Simulation summary

hexagonal K2GeF6 (P63mc, #186) by HSE06 hybrid DFT -> calculated band gap Eg 8.79 eV